Computed values

Q: What does DFT-r2SCAN give for HfTiV2Ga2 (space group Amm2, No. 38)?
A: The heat of formation is -0.35 eV atom⁻¹.

Task: estimate the DFT-r2SCAN result for Li4Ga2Si2O9 (space group P1, No. 1).
Answer: calculated smallest valence-to-conduction band separation at the same k-point 4.93 eV

Task: estimate the Boltzmann equation in PET-OMat, on a structure that the potential relaxed and DFT didn't result for trilithium vanadate (space group I-42m, No. 121) (temperature: 300).
Answer: ratio of coherences' conductivity κ_C to total lattice thermal conductivity at 300 K (Boltzmann equation, machine-learned force field) 3 %, relative weight of the four-phonon channel in the scattering of phonons that carry heat, from MLIP-based Boltzmann transport at 300 K 6 % and κ-weighted median phonon MFP (MLIP, BTE, 300 K) 27.2 nm

Task: estimate the r2SCAN, of the electrons alone, at long wavelengths result for plumbous oxide (space group Ibam, No. 72).
Answer: optical refractive index 2.364 and linear birefringence 0.215
In experiments on PbO (phase not stated), the refractive index is 2.51 (at 590 nm) and the size of the birefringence is 0.13.

Q: What does PBEsol, from the optical spectrum give for PbNb2CCl2 (space group P-3m1) (wavelength: 633, thickness: 10)?
A: The ħω_p (Drude) is 5.66 eV.

Task: estimate the DFT-r2SCAN result for LaTiGe (space group P4/nmm, No. 129).
Answer: density 6.02 g/cm³ and density of states at the Fermi level 0.84 per eV per atom

Q: What does DFT-HSE06 give for LiGaTeS (space group I2_12_12_1, No. 24)?
A: The calculated band gap is 3.00 eV.

Q: What does r2SCAN+rVV10 give for TbZrSb (space group I4/mmm, No. 139) (remark: 4f moments left out)?
A: The total magnetic moment per atom is 0.00 μB per atom.

Task: estimate the G0W0@r2SCAN (with r2SCAN's spin-orbit coupling added) result for BaCaNH (space group P6_3mc, No. 186).
Answer: calculated spin-orbit-corrected G0W0 minimum direct gap 3.01 eV and calculated difference between the direct and fundamental band gaps (G0W0+SOC) 0.00 eV

Q: What does DD-r2SCANH with spin-orbit coupling give for Tl2Al2Sb2O7 (space group P-3m1, No. 164)?
A: The calculated band gap is 5.04 eV.

Task: estimate the DFT-r2SCAN result for Cu3Si5P8 (space group P-4, No. 81).
Answer: atomic volume 17.8 Å³ per atom

Q: What does r2SCAN+rVV10 give for CsPd5BiS2 (space group P4/mmm, No. 123)?
A: The atomic volume is 20.2 Å³ per atom.

Q: What does DFT-r2SCAN give for Y3Ru2Te2 (space group R-3m, No. 166)?
A: The density is 6.58 g/cm³, the energy relative to the most stable decomposition products is 34 meV per atom, the atomization energy per atom is 5.23 eV atom⁻¹ and the density of states at the Fermi level is 0.61 per eV per atom.

Task: estimate the DFT-r2SCAN result for TiMo5P2 (space group I222, No. 23).
Answer: root-mean-square Fermi speed ⟨v_F²⟩^(1/2) 2.29 10⁵ m/s

Q: What does r2SCAN+rVV10 give for Li2BeSe2 (space group Ibam, No. 72)?
A: The wavenumber of the softest optical phonon is 92 cm^-1, the maximum phonon frequency ω_max at Γ (with NAC) is 516 cm^-1 and the total hyperbolic bandwidth is 200 cm^-1.

Task: estimate the r2SCAN, from the optical spectrum result for AuCu3-type LuGa3.
Answer: ħω_p (Drude) 7.45 eV